formula, case, method, remark, "d(H_ads–Al_surf), shortest [angstrom]", net Bader charge of the adsorbed molecule [e]
"amorphous Al2O3 with 7.2 OH per nm², carrying the product of O-H* + MoOCl4 → O-MoOCl3* + HCl", "H2 adsorbed, 1.11 nm² cell", r²SCAN+rVV10, one patch of a glass that a learned potential made; the slab has a lower form, 2.48, 0.00